First-principles data

The point defect O<sub>i</sub><sup>0</sup> in ordered W<sub>0.5</sub>Mo<sub>0.5</sub>N [P3m1] (supercell of 32 atoms) was studied in PBEsol, where its DOS near E<sub>F</sub> (about ±0.4 eV) equals 0.341 states/eV per atom. Within PET-OMAD-S (machine-learned potential), magnesium mercury zinc sulfide (MgHgZn<sub>3</sub>S<sub>5</sub>) [R3m] is found to have an atomic volume of 21 Å3/atom. Within HSE06, the point defect Vac<sub>Br</sub><sup>0</sup> in VBrCl [Cm] (supercell of 36 atoms) (remark: doubtful) is found to have a calculated maximum bandgap in the neighbourhood of the Fermi energy of 2.076 eV. Within r2SCAN+D3(BJ)-ATM, the point defect V<sub>Si</sub><sup>0</sup> (site 2 of 2) in ordered Ge<sub>0.5</sub>Si<sub>2.5</sub>N<sub>4</sub> [I-4] (vs. pure elements, 28 atoms/cell) (remark: doubtful: it includes the strain energy of another functional's geometry) is found to have a formation energy E<sub>f</sub> of 10.3 eV. Within PET-MAD-S 1.6 (machine-learned potential), the point defect V<sub>Mg</sub><sup>0</sup> in magnesium tin arsenide (MgSnAs<sub>2</sub>) [R3m] (vs. pure elements, 28 atoms/cell) is found to have a formation energy E<sub>f</sub> of 3.6 eV. The point defect V<sub>In</sub><sup>0</sup> (4-fold site) in In<sub>2</sub>CS [R3m] (vs. pure elements, 28 atoms/cell) was studied in SevenNet-l3i5 (machine-learned potential), where its formation energy E<sub>f</sub> equals 2.9 eV. Within HSE06@PBE, an ultrathin sheet of tin platinum sulfide (SnPtS<sub>4</sub>) [C2/m] (1L) is found to have a calculated bandgap energy of 2.1 eV. Within PET-OMAD-S (machine-learned potential), Ge<sub>2</sub>SbAuTe<sub>5</sub> [P3m1] is found to have a lowest zone-center optical phonon frequency (negative if imaginary) of 25.31 cm⁻¹. YZnPO [R-3m] was studied in PBE (remark: doubtful: it includes the strain energy of another functional's geometry), where its E<sub>form</sub> equals -1.9 eV/atom. Within PBEsol, the (100) surface plane of Hf<sub>2</sub>Mo<sub>2</sub>CN [Cmmm] (3.5-Å-thick slab) is found to have a DOS near E<sub>F</sub> (about ±0.2 eV) of 0.878 states/eV per atom. Measurements on CrB (Cmcm) find a work function of 3.03 eV (298 K). Within PBEsol, the (001) surface plane of orthorhombic chromium monoboride (7.2-Å-thick slab) is found to have a workfunction of 4.8 eV. Within LDA, a (100) film of GeTe (about 12 Å thick, with Sn for the outermost Ge) is found to have an ionization potential of 4.1 eV.